Calculated properties

Mg2Bi2S4IBr in Cm; HSE06 hybrid DFT; bulk modulus 35 GPa